Calculations on a Ga atom (neighbours O at 1.81, 1.82, 1.83 and 1.89 Å; nearest metal Ga at 3.14 Å; 2.42 Å from the defect) at interstitial H (charge +1; as a hydroxyl; nearest metals Ga at 2.4 Å, Ga at 2.4 Å, Ga at 2.8 Å, Ga at 3.0 Å and Ga at 3.1 Å) in amorphous Ga-Zn oxide (Ga:Zn = 5:1) with HSE06 ΔSCF on r2SCAN geometries (remark: not checked against measurements; a learned potential made the glass; without the cell's charged background, about 0.2 eV higher per unit of positive charge) yield a ΔBE(Ga 2p) relative to the Ga mean in the defect-free film of 0.22 eV. With HSE06 ΔSCF on r2SCAN geometries, we obtain for the Zn–vacancy complex (Zn_Ga–V_O) in beta-gallia [C2/m] (charge +1, on the O site with 3 Ga at 1.84 to 1.94 Å and the Ga site with 4 O at 1.84 to 1.87 Å, atom: Ga with 5 O at 1.89 to 2.02 Å, 2.2 Å from the defect) (remark: such values missed their lab check, which had only other elements) a ΔEB(Ga 2p) relative to the same site in the perfect lattice of 0.94 eV and a Ga 2p binding energy minus its site-averaged value in the defect-free lattice of 0.90 eV.